compound  symmetry  method  effective mass of electrons [m0]
LiSbO3  R-3  vdW-DF-cx  0.41